Crystal & Symmetry & System & measured & Theory & Remark & Result \\
\hline
Zr$_3$TiC$_2$Sn$_2$ & P3m1, no. 156 & - & - & DFT-r2SCAN & - & bulk modulus 137 GPa \\
C18H4Cl4As4S4 & P-1 & at 2 GPa & - & MACE-MPA-0+D3(BJ) (machine-learned potential) & - & volume 14.1 Å³ per atom \\
KBiSeTe & R3m, no. 160 & - & - & MN12-SX & - & calculated band gap 1.90 eV \\
Ba$_2$TaO$_4$ & I4/mmm, no. 139 & +0.8% uniaxial strain along [001] & - & HSE12s & - & volume 15.8 Å³ per atom \\
KCuZnO$_2$ & C2/m, no. 12 & - & - & MACE-MPA-0 (machine-learned potential) & - & formation energy -1.11 eV per atom \\
TiPdGe & Pnma, no. 62 & - & - & DFT-PBEsol & - & density of states within about 0.4 eV of the Fermi level 0.468 states/eV per atom \\
InGaB$_2$P$_4$ & C2, no. 5 & C2 order & - & PET-OMat-S (machine-learned potential) & - & shear modulus (Hill average) 58.21 GPa; Young's modulus (Hill average) 146.0 GPa; highest zone-centre vibration of the computed cell 640.5 cm⁻¹; energy relative to the Amm2 order -7.947 meV/atom; Poisson's ratio (Hill average) 0.254; Vickers hardness (empirical estimate) 8.790 GPa \\
CrAs & I4$_1$md, no. 109 & - & CrAs (MnP type): ordered moment = 1.7 μB (for Cr, double-helix order) & DFT-PBEsol & - & density of states within about 0.2 eV of the Fermi level 0.767 states/eV per atom; mean Fermi velocity 2.181 10⁵ m/s; spin polarisation near the Fermi level 4.29 %; largest spin moment on one atom 0.687 μB \\
LaNb$_2$Si$_2$C & P4/mmm, no. 123 & - & - & r²SCAN+rVV10 & - & density of states within about 0.2 eV of the Fermi level 0.521 states/eV per atom \\
HfNbC$_2$ & P4/mmm, no. 123 & - & - & DFT (LDA) & - & density of states within about 0.2 eV of the Fermi level 0.294 states/eV per atom; mean Fermi velocity 7.143 10⁵ m/s \\
C$_6$H$_6$INO & P2$_1$, no. 4 & at 0.5 GPa & - & r²SCAN+rVV10+SOC & - & calculated band gap 3.42 eV \\
purple plague (AuAl$_2$) & Fm$\bar{3}$m, no. 225 & +1.5% shear strain between [001] and [110] & - & DFT-PBEsol & - & density of states within about 0.2 eV of the Fermi level 0.304 states/eV per atom; mean Fermi velocity 10.87 10⁵ m/s; energy relative to the unstrained cell 0.465 meV/atom; shear stress 0.606 GPa \\
CaPS3 & R-3 & - & - & HSE06+D3 & - & volume 24.3 Å³ per atom \\
BaAl2O4 & P6322 & +1.2% biaxial strain in the (0001) plane & - & DFT-HSE06 & - & strain normal to the (0001) plane -0.490 % \\
HfPo & P63/mmc & - & - & r²SCAN+SOC & - & density of states within about 0.2 eV of the Fermi level 0.299 states/eV per atom \\
Hf$_4$Zr$_2$GaBi$_2$ & Amm2, no. 38 & - & - & DFT (LDA) & - & formation energy -0.41 eV per atom \\
Fe$_3$PtNi$_2$ & Cmmm, no. 65 & +3.6% shear strain between [001] and [100] & - & DFT-PBEsol & - & density of states within about 0.2 eV of the Fermi level 0.626 states/eV per atom; spin polarisation near the Fermi level -39.51 %; largest spin moment on one atom 2.696 μB; energy relative to the unstrained cell 6.683 meV/atom; shear stress 5.055 GPa \\
rutile VO2 & P42/mnm & +3.6% shear strain between [110] and [001] & - & DFT-PBEsol & - & net magnetic moment 0.33 μB per atom \\
CdMnTe$_2$ & R3m, no. 160 & - & - & PBE0 & not the ground state & largest spin moment on one atom 4.528 μB \\
C$_4$H$_5$N$_3$Se$_5$ & P$\bar{1}$, no. 2 & - & - & rVV10 & - & hole mass (harmonic mean over directions) 1.247 m_e \\
SrCu2GeSb2 & P-3m1 & +1% biaxial strain in the (0001) plane & - & vdW-DF-C09 & - & calculated band gap 0.00 eV \\
Ga4Se3S & P63mc & -1.2% uniaxial strain along [1-100] & - & rev-vdW-DF2 & - & volume 24.0 Å³ per atom \\
InSn$_2$ & I4/mmm, no. 139 & - & - & DFT-PBEsol & - & lattice constant a 3.241 Å; lattice constant c 15.01 Å; density 7.418 g/cm³; mean distance to the nearest neighbour 3.241 Å \\
Co$_3$Ag$_2$Cu$_2$ & Cm, no. 8 & - & - & DFT-PBEsol & - & net magnetic moment 0.67 μB per atom \\
Pb$_3$Sn$_2$HgS$_6$ & C2/m, no. 12 & - & - & DFT-PBEsol & - & shear modulus (Hill average) 23.34 GPa; Young's modulus (Hill average) 60.87 GPa; Poisson's ratio (Hill average) 0.304; longitudinal speed of sound in a polycrystal 3.402 km/s; transverse speed of sound in a polycrystal 1.807 km/s; elastic Debye temperature 207.7 K \\
HgZnSSe & P63mc & - & - & DFT-PBEsol & without LO-TO splitting & highest zone-center phonon frequency 319 cm⁻¹ \\
Pb2LiCuS2F2 & P-4m2 & -1.2% biaxial strain in the (001) plane & - & DFT-PBEsol & - & calculated smallest direct gap 1.310 eV \\
LaTaN2O & Fmmm & -0.75% biaxial strain in the (001) plane & - & DFT-HSE06 & doubtful & hole mass (harmonic mean over directions) 0.321 m_e \\
LaZnGa3 & I-4m2 & - & - & PET-MAD-S 1.6 (machine-learned potential) & - & lowest optical phonon at the zone centre (negative if imaginary) 36.64 cm⁻¹ \\
Cd3Hg2SSe4 & R3m & +2% uniaxial strain along [0001], other dimensions held & - & DFT-PBEsol & - & energy relative to the unstrained cell 2.558 meV/atom; uniaxial stress, positive in tension 1.623 GPa \\
Y$_6$SiGe$_5$ & C2, no. 5 & - & - & SevenNet-l3i5 (machine-learned potential) & - & shear modulus (Hill average) 35.53 GPa; Young's modulus (Hill average) 92.90 GPa; Poisson's ratio (Hill average) 0.307; longitudinal speed of sound in a polycrystal 4.770 km/s; transverse speed of sound in a polycrystal 2.515 km/s; elastic Debye temperature 295.3 K \\
W2Co3Cu & R-3m & - & - & DFT-HSE06 & - & transverse speed of sound in a polycrystal 2.831 km/s; elastic Debye temperature 404.0 K \\